Q: What does DFT (PBE) give for a TiCrC2(10-10) slab in R-3m, #166 (5.1 Å film) (remark: doubtful)?
A: The E_surf is 2.97 J/m².

Q: What does DFT (PBE) give for an As-on-Ge substitution (AsGe) (next to 4 Si) in ordered Sn0.25Si0.25Ge0.5 in P3m1, #156 (1 in 16) (remark: doubtful: the moment doesn't fit the electron count, so bands are partly filled on this k-mesh)?
A: The net μ_spin per cell is 0.671 Bohr magnetons and the max. atomic spin moment ms is 0.054 Bohr magnetons.

Task: estimate the r2SCAN+D3(BJ) result for W2V2S5Te3 in Cm, #8.
Answer: volume 20.3 Å^3/atom

Task: estimate the DFT (r2SCAN) result for a neutral missing Lu atom (VLu) in hexagonal LuSi2 (36-atom cell).
Answer: density of states N(E) averaged over approximately EF ± 0.4 eV 0.443 states/eV per atom

Task: estimate the MACE-MPA-0 (machine-learned potential) result for a delafossite AgInO2(11-20) slab in R-3m, #166 (9.9 Å film).
Answer: E_surf 0.79 J/m²

Task: estimate the LDA (VWN) result for F substituting for H (6-fold site) in HfZrH4 in C2/m (25% F) (remark: doubtful: the average over energy may be far from the value at the Fermi level itself, and can even change the other way).
Answer: density of states N(E) averaged over approximately EF ± 0.4 eV 0.239 states/eV per atom

Q: What does DFT (PBEsol) give for an O3-LiMoO2(11-20) slab (5.5 Å film)?
A: The E_vac − E_VBM is 3.19 eV.

Q: What does PBE+D3(BJ) give for a 2D form of NbMoReS6 in Cm, #8 (1 layer)?
A: The CBM depth below vacuum is 4.41 eV.

Task: estimate the DFT (PBE) result for Sn substituting for Ga (site 2 of 2) in Ga2AlP3 in P3m1 (1 in 8).
Answer: lattice parameter a 3.934 Å, c 9.584 Å, average distance from the dopant site to its 4 nearest neighbors 2.544 Å and ΔV_atom/V_atom 2.625 %

Task: estimate the HSE06@PBE result for a sheet of SnPt2S3Se3 in Cm (1 layer) (remark: doubtful).
Answer: CBM depth below vacuum 4.31 eV

Q: What does PET-MAD-S 1.6 (machine-learned potential) give for TiSi in Cmmm, #65?
A: The volume is 14.5 Å^3/atom.

Task: estimate the PET-MAD-S 1.6 (machine-learned potential) result for an As-on-Se substitution (AsSe) (site 1 of 2) in 4Hb-TaSe2 in P63/mmc, #194 (1 in 24) (remark: doubtful: it includes the strain energy of another functional's geometry).
Answer: ΔE_sub 1.03 eV

Q: What does DFT (PBE) give for a neutral Ge antisite on the Si site (GeSi) (site 3 of 3) in ordered Ge0.7Si0.3 in R3m, #160 (40-atom cell, Ge-rich) (remark: doubtful)?
A: The formation energy E_f is 0.07 eV.

Task: estimate the DFT (LDA) result for a W-on-Nb substitution (WNb) in Ti2TaNbRu4 in R-3m, #166 (1 in 4).
Answer: density of states N(E) averaged over approximately EF ± 0.4 eV 1.158 states/eV per atom

Task: estimate the rev-vdW-DF2 result for a Ba-on-Cs substitution (BaCs) in rock-salt CsF in Fm-3m, #225 (1 in 16) (remark: doubtful: it includes the strain energy of another functional's geometry).
Answer: ΔE_sub 0.27 eV

Q: What does DFT (r2SCAN) give for a neutral missing N atom (VN) (next to 3 Al and 1 Ga) in In2GaAlN4 in P3m1, #156 (32-atom cell, from the pure elements) (remark: doubtful: it includes the strain energy of another functional's geometry)?
A: The formation energy E_f is 4.61 eV.

Q: What does DFT (r2SCAN) give for Hf2CO in R-3m?
A: The density of states N(E) averaged over approximately EF ± 0.4 eV is 0.257 states/eV per atom.

Q: What does DFT (LDA) give for Zn6Te5Se in P-4m2, #115?
A: The enthalpy of formation is -0.46 eV atom⁻¹.

Q: What does DFT (PBE) give for a HgTeWO6(100) slab in P-421m, #113 (5.3 Å film)?
A: The E_vac − E_VBM is 7.32 eV.

Task: estimate the DFT (PBEsol) result for ordered In0.75Ga0.25S in Pm, #6.
Answer: harmonic average of the effective mass of holes over crystal directions 0.406 mₑ, G_VRH 22.16 GPa, polycrystalline Young's modulus (Hill) 54.59 GPa, maximum zone-centre vibrational frequency of the computational cell 337.9 cm-1, mixing energy relative to InS and GaS in the Pnnm structure 9.320 meV per atom and VRH Poisson's ratio 0.232

Q: What does SevenNet-0+D3(BJ) (machine-learned potential) give for a Cl-on-Se substitution (ClSe) (next to 3 Mo) in ordered W0.5Mo0.5Se2 in P-6m2, #187 (under -1.6% of biaxial strain in the (0001) plane, 1 in 16)?
A: The ΔE_sub is -0.28 eV.

Q: What does hybrid DFT (HSE06) give for a 2D form of SnPtS4?
A: The computed band gap is 2.17 eV.

Task: estimate the DFT (r2SCAN) result for Al2TaNbO8 in Cm, #8 (remark: doubtful).
Answer: harmonic average of the effective mass of holes over crystal directions 1.323 mₑ

Task: estimate the DFT (r2SCAN) result for a HfPtGe2(100) slab in Pmn21, #31 (5.7 Å film).
Answer: WF 4.44 eV